Cr3Si-type Nb$_3$Pt, (100) surface plane by DFT-PBEsol → work function 4.18 eV